[r2SCAN shifted to the HSE06 gap] PtCdCuO4 (Imma): index of refraction along a at a wavelength of 589 nm = 2.48, refractive index along the b axis at 589 nm = 2.58, refractive index at 589 nm for light polarized along c = 2.42